zincblende SiGe, complex of an O interstitial defect and a vacant Si site, an ordered alloy, net spin 1 μB at charge -1 and 0 μB at charge -2 by HSE06 hybrid DFT (remark: the same atoms are lower as another defect; from an extrapolated curve; such barriers missed their lab check, and real ones can be far lower) => classical barrier to hole trapping by the defect in charge state -2, from configuration-coordinate curves 1.32 eV
m-ZrO$_{2}$, Cl substituting for O, on the O site with 3 Zr neighbours at a mean 2.09 Å, net spin 1 μB at charge 0 and 0 μB at charge -1 by r2SCAN meta-GGA (remark: one charge would lose its carrier to a band; such barriers missed their lab check, and real ones can be far lower) => classical activation energy for electron capture at charge 0, from the CC diagram 0.11 eV, Marcus electron-capture barrier, q = 0 0.12 eV